Calculated properties

DD-RSH-CAM with spin-orbit coupling predicts that Na2Y2(PO4)2(SO4) [Cc] has a calculated smallest vertical gap relative to the band gap Eg, both from DD-RSH-CAM of 0.00 eV.

r2SCAN predicts that CuAu I (101) (remark: on (101), N next to Cu, H to Au and Cu) has a kinetic barrier to dissociation of surface-bound NH3 with the r2SCAN meta-GGA of 1.86 eV, a ΔE‡_diss from NH3(g) (r²SCAN) of 1.35 eV and an energy of the NH3 dissociation transition state with the r2SCAN functional of 1.354 eV.

HSE06 gives Lu2MoO6 [C2/c] a calculated lowest direct bandgap of 3.19 eV and a calculated band gap including spin-orbit coupling of 3.18 eV.

r2SCAN predicts that Sr6Cd5 [I4/mmm] has a bulk modulus B0 of 24 GPa.

r²SCAN+rVV10 gives KCuHfTe3 [P21/m] a volumetric mass density of 6.27 g/cc, an energy relative to competing phases of -31 meV per atom and a cohesive energy of 4.11 eV atom⁻¹.

r2SCAN gives Sc11Ta3O24 [P1] a modulus of rigidity of 84 GPa and a tensile modulus of 219 GPa.

r²SCAN+rVV10 predicts that Cs4BaI6 [R-3c] has a calculated electronic band gap of 4.41 eV.

the study of a defect in HSE06 (in r²SCAN+rVV10's lattice) gives a Ru substitutional on Bi (Ru_Bi) in Bi4Te3Se3 [R3m] a HSE06 donor ionization energy of 0.65 eV, a HSE06 acceptor ionisation energy of the defect, measured from the top of the valence band of 0.39 eV and a depth of the deepest CTL from the closest band edge (HSE06 hybrid functional) of 0.26 eV.

r2SCAN predicts that HgCdTe2 [R3m] has an atomic volume of 35.4 Å³/atom.

r2SCAN gives Hf2ZnN (10-11) [P63/mmc] an E_surf of 1.76 J/m².

r²SCAN+U gives Ca24Co5RhO36 [P-3] (remark: the magnetic order is undecided) a net spin moment of 0.00 μB per atom.

RPBE predicts that Y2Cu16Al [R3m] (remark: −0.49 eV and −0.40 eV on other faces) has a RPBE adsorption energy of H of -0.662 eV.

HSE06+D3 predicts that CdIn4Sb4Se [Imm2] has a net spin moment of 0.00 μB per atom.

r2SCAN predicts that Sr2Ni2Cu15 [R-3m] has a modulus of rigidity of 48 GPa and a tensile modulus of 126 GPa.

HSE06 gives Ba3ZnO4 [R-3c] a calculated electronic band gap of 3.46 eV.

r²SCAN+rVV10 predicts that Sc10Sn3Sb3 [P-62m] has a maximum on-site magnetic moment of 0.20 μ_B, a spontaneous magnetization of 0.00 T, a magnitude of the spin polarization at the Fermi level of 0.00 % and an energy gain of the FM state over the most stable alternative spin configuration of -4 meV per magnetic atom.

optB86b-vdW predicts that SeF6 (selenium hexafluoride) [R-3] has a volumetric mass density of 3.29 g/cc and an energy relative to competing phases of -374 meV per atom.

r²SCAN+rVV10 gives La4Pt3Si [Pmm2] a bulk modulus B0 of 86 GPa.

r2SCAN gives HfRh6Al5 [Cmmm] a bulk modulus B0 of 208 GPa.

r2SCAN gives FeIn31O32 [I4mm] an E_form of -1.53 eV atom⁻¹.

r2SCAN predicts that Cu6Ge (10-11) [R-3] has an E_surf of 1.51 J/m².

r2SCAN predicts that a H interstitial (H_i) in TbPdGa [Pnma] (remark: 4f moments left out) has a H–host binding energy for a single guest atom of 0.18 eV, a ΔV_rel(H_i) of 2.5 Å3 and a change in total magnetic moment of the cell on adding one H atom of 0.00 μ_B.

r²SCAN+rVV10 gives Ti3V2Ge3 [P63/mcm] (without spin polarization) a volumetric mass density of 6.46 g/cc, a cohesive energy of 5.29 eV atom⁻¹ and a Fermi-level density of states of 0.691 per eV per atom.

r2SCAN predicts that the (101) surface of MgPd2Ag [I4/mmm] has an E_surf of 1.46 J/m².